crystal & symmetry & case & functional & remark & density of electronic states g(E) within roughly 0.4 eV on either side of the Fermi level [states/eV per atom] \\
\hline
PdIr$_{4}$Y$_{5}$ & P4/mmm, no. 123 & neutral Ir vacancy defect (VIr) (site 1 of 2), supercell size: 40 atoms & r2SCAN meta-GGA & - & 0.502 \\
PtRhWV & Pmmm, no. 47 & substitutional Cu on the Pt site (Cu$_{\mathrm{Pt}}$), 1 out of 8 & rVV10 & - & 0.693 \\
In$_{4}$ZnBa & P2$_{1}$/m, no. 11 & substitutional Sr on the Ba site (SrBa), 1 out of 4 & r2SCAN meta-GGA & - & 0.384 \\
BiCu$_{7}$O$_{12}$ & Im$\bar{3}$, no. 204 & - & r2SCAN meta-GGA & - & 0.372 \\
SnV$_{2}$Ti & P4$_{2}$/mmc, no. 131 & substitutional Nb on the Ti site (Nb$_{\mathrm{Ti}}$), 25% Nb doping & r2SCAN meta-GGA & doubtful: the cells may differ in a second way, such as a distortion that only some of them made, so their differences needn't come from the stated change & 1.251 \\
AlPd$_{3}$La$_{2}$Si$_{4}$ & P$\bar{4}$m2, no. 115 & neutral Si antisite on the Pd site (SiPd) (5-fold site), supercell size: 30 atoms & HISS & - & 0.237 \\
Sn$_{3}$Nb$_{2}$Zr$_{3}$ & P6$_{3}$/mcm, no. 193 & - & r²SCAN+SOC & - & 0.640 \\
TaSnSe2 & P63/mmc & - & vdW-DF-cx & doubtful & 0.414 \\